DFT results

| Compound | Symmetry | Case | Theory | Remark | Result | experimental value |
|---|---|---|---|---|---|---|
| Sc2Co3Cu | R-3m | (01-12) surface | DFT-r2SCAN | - | surface formation energy 2.1 J m-2 | - |
| Li$_{2}$Fe$_{3}$F$_{8}$ | P4$_{3}$32 | temperature: 300, grain: 20 | Boltzmann equation in r2SCAN+U | without scattering by spins | directionally averaged κ$_{L}$ at 300 K (BTE, r2SCAN+U) 2.87 W/(m K); lowest directional κ$_{L}$ at 300 K (r2SCAN+U, phonon BTE) 2.87 W/(m K); lattice thermal conductivity anisotropy κ$_{max}$/κ$_{min}$ at 300 K (r2SCAN+U, BTE) 1.00; orientationally averaged lattice contribution to the thermal conductivity for a crystallite size of 20 nm at 300 K (DFT+U, r2SCAN functional) 1.53 W/(m K) | - |
| NdIrSi$_{3}$ | I4mm | - | DFT-r2SCAN | - | volume 18 Å³ per atom | - |
| NaCaTiTaO6 | Pc | - | DFT-HSE06 | - | calculated minimum direct band gap 4.12 eV | - |
| Ca2CdN2 | I4/mmm | - | DFT-r2SCAN | - | volume 17 Å³ per atom | - |
| Mg$_{2}$NiNb$_{2}$O$_{8}$ | C2/c | - | DFT-r2SCAN | the magnetic order is undecided | total magnetic moment per atom 0.2 μ_B/atom | - |
| CdBe$_{3}$S$_{4}$ (11$\bar{2}$0) | R3m | - | DFT-r2SCAN | - | VBM depth below vacuum 6.0 eV | - |
| V$_{2}$Mn$_{3}$Ga | Cmmm | - | DFT-r2SCAN | - | imaginary part of the interband dielectric function averaged over 800–2500 nm 22.6; mean absorption cross section per unit volume of a small sphere in water at wavelengths from 700 to 1350 nm 5.0 μm² per μm³; mean absorption cross section per unit volume of a small sphere in water at wavelengths from 400 to 700 nm 10.5 μm² per μm³ | - |
| CsCl-type TiAl | - | - | DFT-r2SCAN | - | density 3.90 g/cm^3; formation energy with respect to competing phases 139 meV atom⁻¹; crystal binding energy relative to isolated atoms 4.44 eV/atom; density of states at the Fermi level 1.01 per eV per atom | TiAl (L1_0, P4/mmm): cohesive energy = 4.51 eV per atom; TiAl (P4/mmm): density = 3.8 g/cm³ |
| NiCo$_{3}$O$_{6}$ | P2/m | - | DFT-r2SCAN | - | total magnetic moment per atom 0.1 μ_B/atom | - |
| Cu$_{23}$Ag$_{17}$ | P1 | - | DFT-r2SCAN | - | density 9.75 g/cm^3; formation energy with respect to competing phases 115 meV atom⁻¹; crystal binding energy relative to isolated atoms 3.34 eV/atom; density of states at the Fermi level 0.28 per eV per atom | - |
| Au$_{2}$AsP$_{2}$ (041) | C2/m | - | DFT-r2SCAN | - | surface formation energy 0.8 J m-2 | - |
| GdHfB4 | P6/mmm | - | time-dependent r2SCAN | - | main EELS peak energy (TDDFT) 20.9 eV | - |
| Ti3CO2 | Fddd | - | DFT-r2SCAN | - | middle principal plasma frequency normalised by the highest 0.78; total solar absorptance of a smooth, flat surface 33 %; visible light transmission (VLT) at 200 nm film thickness 0.00 %; localized surface plasmon resonance quality factor −ε$_{1}$/ε$_{2}$ at 555 nm 1.02; optical reflectance for 555 nm light 68 %; reflectance contrast between polarisations at 555 nm 5 points | - |
| Hf$_{2}$Zr$_{2}$C$_{3}$ | C2/m | - | the Boltzmann equation for a metal (on r2SCAN's electron-phonon coupling, with PBEsol's spin-orbit correction) | - | electron mean free path λ at 300 K (r2SCAN, with any SOC correction) 8.1 nm; phonon-limited electrical resistivity at 300 K (r2SCAN, including any spin-orbit correction) 24.24 μΩ·cm; r2SCAN resistivity of a square wire of width 8 nm at 300 K, including any spin-orbit correction 27.8 μΩ·cm; Drude momentum relaxation time of electrons at 300 K in r2SCAN, with any spin-orbit coupling correction included 15.0 fs; electrical resistivity anisotropy ratio (max/min) 2.61; phonon-limited resistivity along the most conductive direction at 300 K 16.53 μΩ·cm | - |
| pyrochlore Nd$_{2}$Sn$_{2}$O$_{7}$ | - | - | DFT-HSE06 | - | BTE-calculated a-axis lattice thermal conductivity κ$_{L}$ at T = 300 K at the HSE06 level 4.47 W/(m K); bb component of the lattice thermal conductivity tensor at 300 K (BTE with HSE06 force constants) 4.47 W/(m K); lattice part of the thermal conductivity parallel to c at 300 K (Boltzmann transport theory, HSE06 hybrid DFT) 4.47 W/(m K); phonon MFP at 50% of cumulative κ$_{L}$ at 300 K from the HSE06 Boltzmann transport equation 65.9 nm; isotopically pure mean κ$_{L}$ at 300 K (HSE06, BTE) 4.50 W/(m K); four-phonon scattering rate normalized to the total rate for heat-carrying phonons at 300 K (BTE at the HSE06 level) 13.7 % | - |